DFT results

1. α-gallium(III) oxide, Ir incorporated on the Ga sublattice, 1 of 16 replaced: DFT (r2SCAN) computed widest gap near the Fermi level 1.903 eV, computed gap between filled and empty levels 1.533 eV; vs lab value: undoped Ga2O3 (α, corundum, R-3c): band gap 5.1 eV
2. ordered Sc₀.₁₂₅Ga₀.₅Al₀.₃₇₅N [No. 8], neutral antisite Ga on the Al sublattice (site 2 of 3), 32-atom supercell: DD-r2SCANH+SOC computed widest gap near the Fermi level 4.455 eV, computed gap between filled and empty levels 4.455 eV
3. Hf3Sn2S3Se7 [P3m1], As substituting for S (site 2 of 3), 1 in 9: HSE06+D3(BJ) (remark: doubtful) computed widest gap near the Fermi level 0.877 eV
4. Mg2SiTe4 [I-42m], neutral Si-on-Te antisite, 56-atom cell: DFT (r2SCAN) computed widest gap near the Fermi level 1.557 eV, computed gap between filled and empty levels 1.557 eV
5. Zn3GeTe2F6 [C2]: hybrid DFT (HSE06) computed widest gap near the Fermi level 2.893 eV, computed gap between filled and empty levels 2.893 eV
6. HfSnO₄ [No. 119], Sc incorporated on the Hf sublattice, 1 of 5 replaced: hybrid DFT (HSE06) computed widest gap near the Fermi level 4.507 eV, computed gap between filled and empty levels 0.000 eV, net spin moment of the cell 1 μB, largest spin moment on one atom 0.232 μB
7. HHgOF [P212121], Sb substituting for Hg, 1 in 8: HSE06+D3(BJ) computed widest gap near the Fermi level 2.491 eV, computed gap between filled and empty levels 0.000 eV
8. LaAuO3 [P21/m], neutral O vacancy (4-fold site), 30-atom cell: HSE12 computed widest gap near the Fermi level 3.569 eV, computed gap between filled and empty levels 3.569 eV
9. Cd₆ZnS₂Se₅ [No. 160], neutral antisite Zn on the Cd sublattice (site 1 of 6), 42-atom supercell: hybrid DFT (HSE06) computed widest gap near the Fermi level 1.614 eV, computed gap between filled and empty levels 1.614 eV
10. Ba₂LaTaO₆ [No. 148], Ca incorporated on the La sublattice, 1 of 4 replaced: hybrid DFT (HSE06) computed widest gap near the Fermi level 4.654 eV, computed gap between filled and empty levels 0.449 eV, net spin moment of the cell 1 μB, largest spin moment on one atom 0.165 μB
11. PbFCl-type yttrium fluorosulfide, As incorporated on the S sublattice, 1 of 8 replaced: PBE0 computed widest gap near the Fermi level 1.614 eV, computed gap between filled and empty levels 1.614 eV, net spin moment of the cell 1 μB, largest spin moment on one atom 0.512 μB
12. ordered Sc₀.₅Al₀.₅N [No. 10], Si incorporated on the Al sublattice (site 2 of 2), 1 of 6 replaced: DFT (r2SCAN) computed widest gap near the Fermi level 1.179 eV, computed gap between filled and empty levels 0.000 eV
13. Cs₂Al₂P₂S [No. 12]: HISS computed widest gap near the Fermi level 2.904 eV, computed gap between filled and empty levels 2.904 eV
14. strontium metasilicate [No. 221], Re incorporated on the Si sublattice, 1 of 8 replaced: HISS computed widest gap near the Fermi level 4.214 eV, computed gap between filled and empty levels 4.214 eV, net spin moment of the cell 3 μB, largest spin moment on one atom 1.729 μB
15. ordered GeS₀.₁₂₅Se₀.₇₅Te₀.₁₂₅ [No. 1], Sn incorporated on the Ge sublattice (site 4 of 8), 1 of 24 replaced: hybrid DFT (HSE06) computed widest gap near the Fermi level 0.541 eV, computed gap between filled and empty levels 0.541 eV
16. LiFeTi₂O₆ [No. 146]: RS-DDH (remark: not the ground state) computed widest gap near the Fermi level 3.268 eV, computed gap between filled and empty levels 3.268 eV, largest spin moment on one atom 4.099 μB
17. ReOCl4 [I4], S substituting for O, 1 in 5: HISS computed widest gap near the Fermi level 2.279 eV, computed gap between filled and empty levels 2.279 eV, net spin moment of the cell 5 μB, largest spin moment on one atom 0.714 μB
18. ordered InSbS₁.₅Te₁.₅ [No. 160], P incorporated on the S sublattice (site 3 of 3), 1 of 12 replaced: r2SCAN+rVV10 computed widest gap near the Fermi level 0.421 eV, computed gap between filled and empty levels 0.000 eV
19. ScIn₂GaO₆ [No. 8], neutral antisite Ga on the In sublattice (site 1 of 2), 30-atom supercell: DFT (r2SCAN) computed widest gap near the Fermi level 2.692 eV, computed gap between filled and empty levels 2.692 eV
20. Li₃LuBr₆ [No. 5], neutral vacant Li site (site 3 of 3), 30-atom supercell: mBEEF computed widest gap near the Fermi level 5.233 eV, computed gap between filled and empty levels 0.000 eV
21. CaAg₂O₄ [No. 88], Cu incorporated on the Ag sublattice, 1 of 8 replaced: DD-RSH-CAM computed widest gap near the Fermi level 3.103 eV, computed gap between filled and empty levels 3.103 eV
22. LiLuNiSn [No. 216], Y incorporated on the Lu sublattice, 1 of 8 replaced: HISS computed widest gap near the Fermi level 0.485 eV, computed gap between filled and empty levels 0.485 eV
23. MnTeMoO6, neutral O vacancy (site 3 of 3) in a sheet, 36-atom cell: DFT (r2SCAN) computed widest gap near the Fermi level 1.171 eV, computed gap between filled and empty levels 1.171 eV
24. barium disilicide [No. 62]: M06-SX computed widest gap near the Fermi level 1.303 eV, computed gap between filled and empty levels 1.303 eV; vs lab value: band gap 1.3 eV (orthorhombic BaSi2 type, 300 K, indirect)